Calculated properties

We ran r2SCAN on SrNiS2O [Cmcm] (remark: doubtful: the cell and its end members may not have kept one structure) and found that its formation energy referenced to the P63/mmc phases of SrNiO₃ and SrNiS₃ is 37.96 meV/atom.